Calculated properties

* NbPt$_3$, (100) surface slab, ~9 Å thick, outermost Pt replaced by Pd: hybrid DFT (HSE06) work function φ 4.66 eV
* Nb$_2$VC$_2$, (001) surface slab, approximately 11 Å thick, indexed in the ordered unit cell, with Cr on the outermost V sites: DFT (r2SCAN) (remark: doubtful) work function φ 3.85 eV
* hexagonal CaAuAs (space group P$\bar{6}$m2), (11$\bar{2}$0)-oriented surface, slab thickness = 6.5 Å: DFT (r2SCAN) (remark: doubtful) work function φ 3.81 eV
* hexagonal YAuIn (space group P$\bar{6}$2m), (10$\bar{1}$0)-oriented surface, slab thickness = 6.6 Å: r²SCAN+SOC work function φ 3.46 eV
* orthorhombic VNb$_2$TaO$_8$ (space group Imm2), (010)-oriented surface, slab thickness = 6.8 Å: DFT (r2SCAN) (remark: not the ground state) work function φ 3.89 eV
* MnCo4Ga5 (space group P4/mmm), (110) surface, 4.0 Å film: DFT (r2SCAN) work function φ 4.51 eV
* tetragonal CaAuAl (space group P4/nmm), (100)-oriented surface, slab thickness = 15.0 Å: MS-B86bl work function φ 3.35 eV
* SrPtAl2 (space group R-3m), (10-10) surface, 9.9 Å film: DFT-LDA work function φ 2.72 eV
* tetragonal Ti$_3$PdNi$_2$ (space group P4/mmm), (101)-oriented surface, slab thickness = 10.8 Å: HSEsol work function φ 4.14 eV
* trigonal SrAu$_2$Ga$_2$Sn (space group P$\bar{3}$m1), (11$\bar{2}$0)-oriented surface, slab thickness = 9.0 Å: DFT (r2SCAN) work function φ 3.77 eV
* tetragonal Pb$_4$SnTe$_5$ (space group I4/mmm), (100)-oriented surface, slab thickness = 6.8 Å: hybrid DFT (HSE06) (remark: doubtful) work function φ 4.22 eV
* Y4PdAg2Ga (space group R-3m), (10-10) surface, 7.2 Å film: DFT (PBEsol) work function φ 3.21 eV